Computed values

Formula  Symmetry  System  Method  Result  measured
HfMo2O6  P21/c  -  r2SCAN meta-GGA  E<sub>form</sub> -2.65 eV per atom  -
Cu1 Te2 Y1  P3m1, No. 156  (01-12) surface plane  r2SCAN meta-GGA  surface energy σ 0.35 J m⁻²  -
RuO2  Pbcn  -  r2SCAN meta-GGA  D<sub>calc</sub> 7.12 g/cm^3; energy relative to competing phases 49 meV/atom; atomisation energy per atom 5.14 eV per atom; electronic DOS g(E<sub>F</sub>) 0.21 per eV per atom  RuO2 (P42/mnm): cohesive energy = 5.02 eV per atom (heats of formation); RuO2 (rutile, P42/mnm): density = 6.97 g/cm³
Sb4 Sc2 V3  P2<sub>1</sub>/m, No. 11  -  r2SCAN+rVV10  largest local moment 2.26 μB; magnetic polarization J 0.00 T; abs(P(E<sub>F</sub>)) 0.00 %  -
dicobalt nitride  P-4m2, No. 115  -  r2SCAN meta-GGA  bulk modulus 188 GPa  -
calcium nickel nitride  P4<sub>2</sub>/mmc, No. 131  -  PBEsol with the coupling to phonons  electronic specific heat coefficient γ 3.28 mJ/(mol K²)  -
Co1 Cr1 Lu1 Si2  P4/nmm, No. 129  (001) surface plane  r2SCAN meta-GGA  surface energy σ 1.91 J m⁻²  -
thallium antimony telluride  R-3m, No. 166  -  r2SCAN+rVV10  shear modulus G 21.7 GPa; Young's modulus E 54.2 GPa  -
Nb2 V5  P6/mmm, No. 191  -  r2SCAN meta-GGA  D<sub>calc</sub> 6.98 g/cm^3; atomisation energy per atom 5.13 eV per atom; electronic DOS g(E<sub>F</sub>) 0.994 per eV per atom  -
K1 Mg1 Sb1  P4/nmm, No. 129  -  r2SCAN+rVV10  D<sub>calc</sub> 3.27 g/cm^3; energy relative to competing phases -128 meV/atom; atomisation energy per atom 2.59 eV per atom  -
Lu3Cu8O16  P-4  -  r2SCAN+U  largest local moment 0.24 μB; magnetic polarization J 0.00 T; E(lowest non-FM order) − E(FM) -3 meV per magnetic atom  -
LuCuO3  P212121  -  r2SCAN+U  D<sub>calc</sub> 8.02 g/cm^3; energy relative to competing phases 64 meV/atom  -